Simulation summary

Pmn21-HfO$_{2}$ (polar orthorhombic) as a freestanding (101) slab 6 cation layers thick, indexed on a 3.4 × 5.1 × 3.8 Å cell, with 1 H2O taken up on each face per 26 Å² cell, faces named by its polarization as cut; r²SCAN+rVV10 (remark: not checked against measurements); bulk energy difference ΔE, parent phase minus monoclinic (P21/c) phase 109.9 meV per cation
freestanding Hf$_{0.5}$Zr$_{0.5}$O$_{2}$ membrane with (101) faces and 8 cation layers, derived from the polar oIII polymorph (Pca2_1), polar axis c, Hf and Zr in alternate planes, with 1 NH3 taken up on each face per 37 Å² cell; LDA on r²SCAN+rVV10 geometries (remark: not checked against measurements); bulk energy difference ΔE, parent phase minus monoclinic (P21/c) phase 43.3 meV per cation